Simulation summary

Formula	Space group	Case	Method	Remark	Defect formation energy [eV]
K$_2$NaLiTe$_2$	P-4m2, #115	neutral sodium on the lithium site, 48-site supercell, all Δμ = 0 relative to the elemental phases	PET-MAD-S 1.6 (machine-learned potential)	-	0.1
Na$_3$Ca$_3$AlSb$_4$	P6$_3$mc, #186	neutral sodium vacancy defect, 44-site supercell, all Δμ = 0 relative to the elemental phases	LDA	doubtful: it includes the strain energy of another functional's geometry	1.6
Ir$_2$Al$_3$	P-3m1, #164	neutral iridium vacancy defect, aluminum-rich, 45 atoms/cell	PBEsol	-	-0.3
SrP4	P21/c	neutral P vacancy (4-fold site), 30-atom cell, P-rich	HSE06	doubtful: it includes the strain energy of another functional's geometry	1.5
YIrGe	Pnma, #62	neutral germanium vacancy defect, 24-site supercell, all Δμ = 0 relative to the elemental phases	PET-OMat-S (machine-learned potential)	-	2.5
BaIrGa$_6$	P4/mmm, #123	neutral gallium on the iridium site, 32-site supercell, all Δμ = 0 relative to the elemental phases	BEEF-vdW	doubtful: it includes the strain energy of another functional's geometry	1.0
BeZnS2	Pna21	neutral Be vacancy, 32-atom cell, from the pure elements	PET-OMat-S+D3(BJ) (machine-learned potential)	-	4.7
In7GaP6As2	Pm	neutral In-on-As antisite (next to 4 In), 32-atom cell, from the pure elements	GAM	doubtful: it includes the strain energy of another functional's geometry	2.7
indium titanate	Cmcm, #63	neutral indium vacancy defect, 48-site supercell, all Δμ = 0 relative to the elemental phases	PBEsol	-	8.5
Hf7TiC8	P4/mmm	neutral C vacancy (site 2 of 4), 32-atom cell, from the pure elements	AM05	doubtful: it includes the strain energy of another functional's geometry	1.5
AuAg$_{12}$Sn$_3$	Amm2, #38	neutral tin on the silver site (site 6 of 7), 32-site supercell, all Δμ = 0 relative to the elemental phases	r²SCAN	-	0.3
Hf$_4$Ta$_2$Al$_3$C$_3$	C2/c, #15	neutral aluminum vacancy defect (8-fold site), 24-site supercell, all Δμ = 0 relative to the elemental phases	PBEsol	-	3.1
Ba$_6$ZrS$_8$	Fm-3m, #225	neutral barium vacancy defect, 30-site supercell, all Δμ = 0 relative to the elemental phases	r²SCAN	-	7.7
Mg$_4$Rh$_3$Ni	R-3m, #166	neutral rhodium vacancy defect (8-fold site), 32-site supercell, all Δμ = 0 relative to the elemental phases	PBEsol	-	1.0
YSc$_4$InN$_6$	Pm, #6	neutral nitrogen vacancy defect (next to 1 In and 5 Sc), 24-site supercell, all Δμ = 0 relative to the elemental phases	LDA	doubtful: it includes the strain energy of another functional's geometry	3.2
chromium dinitride	P6$_3$/mmc, #194	neutral nitrogen vacancy defect, nitrogen-rich, 54 atoms/cell	PBEsol	-	2.8
InGa$_4$Al$_3$N$_8$	Pm, #6	neutral gallium vacancy defect (site 4 of 4), 64-site supercell, all Δμ = 0 relative to the elemental phases	HSE06	-	7.9
ordered InP$_{0.5}$As$_{0.5}$	Pmm2, #25	neutral phosphorus vacancy defect (site 2 of 3), 32-site supercell, all Δμ = 0 relative to the elemental phases	HSE06	doubtful: it includes the strain energy of another functional's geometry	2.9
Pb5S2Se2Te	Cm	neutral Li interstitial, 30-atom cell, from the pure elements	HSE06	doubtful: it includes the strain energy of another functional's geometry	-0.3
TiN$_3$Cl$_3$	P-1, #2	neutral chlorine vacancy defect (site 2 of 3), 28-site supercell, all Δμ = 0 relative to the elemental phases	r²SCAN+rVV10	-	2.4
YbMgGe	Pnma, #62	neutral germanium on the magnesium site, 24-site supercell, all Δμ = 0 relative to the elemental phases	PBEsol	-	0.4
Ag$_2$CuAl	P2/m, #10	neutral carbon in an interstitial position, 32-site supercell, all Δμ = 0 relative to the elemental phases	LDA	doubtful: it includes the strain energy of another functional's geometry	2.3
In$_2$Ga$_6$N$_7$Sb	Pm, #6	neutral indium interstitial, 32-site supercell, all Δμ = 0 relative to the elemental phases	PBEsol	-	0.4
BaAg2GaGe	P4/nmm	neutral Ba vacancy, 30-atom cell, from the pure elements	MS-B86bl	doubtful: it includes the strain energy of another functional's geometry	3.5
Hf$_6$ZrCN$_6$	R3m, #160	neutral nitrogen vacancy defect (site 3 of 6), 56-site supercell, all Δμ = 0 relative to the elemental phases	r²SCAN	doubtful	3.5
Mg$_2$Zn$_4$S$_5$Te	P3, #143	neutral zinc vacancy defect (next to 3 S and 1 Te), 36-site supercell, all Δμ = 0 relative to the elemental phases	r²SCAN	-	3.9
MgGa$_3$	Pm-3m, #221	neutral gallium interstitial, gallium-rich, 32 atoms/cell	LDA	doubtful: it includes the strain energy of another functional's geometry	0.2
Ba2ZnWO6	Fm-3m	neutral O vacancy, 30-atom cell, from the pure elements	r²SCAN	-	5.8
Ti2Cu3Al	P63/mmc	neutral Ti vacancy, 36-atom cell, from the pure elements	PET-OMat-S (machine-learned potential)	-	2.0
LaNi$_4$Zn$_2$	I4/mmm, #139	neutral lanthanum on the zinc site, 28-site supercell, all Δμ = 0 relative to the elemental phases	PBEsol	-	1.6
MgLaSn	P4/nmm, #129	neutral magnesium on the tin site, 24-site supercell, all Δμ = 0 relative to the elemental phases	r²SCAN	-	2.1
TiTaPt$_2$Al$_4$	Pmm2, #25	neutral carbon in an interstitial position, 32-site supercell, all Δμ = 0 relative to the elemental phases	PET-OMat-S (machine-learned potential)	-	0.6